formula & symmetry & case & theory & remark & result \\
\hline
Ra2SnO4 & I4/mmm & - & DFT (r2SCAN) & - & elastic shear modulus 47 GPa; E-modulus 122 GPa \\
Cu2 Zn1 Zr1 & Fm$\bar{3}$m, No. 225 & (100) face & DFT (r2SCAN) & - & specific surface energy 2.03 J/m² \\
Co2 Dy6 Ga1 & Immm, No. 71 & (110) face & DFT (r2SCAN) & - & specific surface energy 1.12 J/m² \\
Cd1 I6 Te1 & R3, No. 146 & - & hybrid DFT (HSE06) & - & calculated E$_g$^dir 2.56 eV; bandgap calculated with spin–orbit coupling (SOC) 2.00 eV \\
SrO2 & I4/mmm & - & hybrid DFT (HSE06) & - & calculated band gap E$_g$ 4.59 eV \\
N2 Ta1 Ti1 & P$\bar{6}$m2, No. 187 & (10$\bar{1}$0) face & DFT (r2SCAN) & - & specific surface energy 2.79 J/m² \\
Ca1 K2 Se4 Sn1 & I$\bar{4}$2m, No. 121 & - & r²SCAN+rVV10 & - & compression modulus 25 GPa \\
Al1 Ge1 K1 O4 & P2$_1$, No. 4 & - & DFT (r2SCAN) & - & cell volume per atom 15.1 Å^3/atom \\
Cu1 O2 Y1 & P2$_1$/m, No. 11 & spin-paired calculation & r²SCAN+U & - & cell volume per atom 15.8 Å^3/atom \\
B2 Cs1 Ni2 & Cmcm, No. 63 & - & DFT (r2SCAN) & - & density ρ 4.91 g/cm3; energy above the lowest-energy combination of other phases 17 meV per atom; cohesion energy 4.66 eV atom⁻¹; density of states at the Fermi energy 0.29 per eV per atom \\
Sr2Ga3Ge & Fmmm & - & DFT (r2SCAN) & - & compression modulus 51 GPa \\
Ag1 Au28 Sr16 & P2/m, No. 10 & - & r²SCAN+rVV10 & - & density ρ 10.25 g/cm3; energy above the lowest-energy combination of other phases 30 meV per atom; cohesion energy 3.85 eV atom⁻¹; density of states at the Fermi energy 0.32 per eV per atom \\
ordered CaSe$_{0.75}$S$_{0.25}$ & Pm$\bar{3}$m, No. 221 & - & r²SCAN+rVV10 & - & ionisation energy of a hydrogen-like donor 66.2 meV; donor Bohr radius 9.8 angstrom; effective static dielectric constant seen by a point charge 11.1 \\
K2 N12 W7 & P$\bar{3}$1m, No. 162 & - & DFT (r2SCAN) & - & compression modulus 176 GPa \\
Ba6 Ca1 La6 Li1 Ni1 O36 W6 & P1, No. 1 & - & r²SCAN+U+rVV10 & the magnetic order is undecided & net spin moment 0.02 μB/atom \\
Sc6RuPd2 & P-62m & - & DFT (r2SCAN) & - & cell volume per atom 20.3 Å^3/atom \\